{"formula": "hexagonal La2O3", "sg": "P-3m1", "case": "vacancy of O next to a vacancy of O, charge -3, spin 3/2, on the O site with 4 La at a mean 2.39 Å and the O site with 4 La at a mean 2.39 Å, about C2h symmetry, nucleus: La with 7 O at 2.37 to 2.78 Å, 3.8 Å from the atom with the most spin, mean of 2 alike", "xc": "HSE", "remark": "hardly checked against measurements for such a metal; the ground state is unsure; the orbital term is left out, and may be large; the isotropic part lacks core polarization", "A_iso(¹³⁹La) [MHz]": -30.7, "axial component T of the ¹³⁹La A-tensor (A∥ = a_iso + 2T) [MHz]": -2.72}